DFT results

According to r2SCAN, a (11-20)-oriented surface of RbScTe2 [#194] (10.6-Å-thick slab) has an E_vac − E_CBM of 3.01 eV.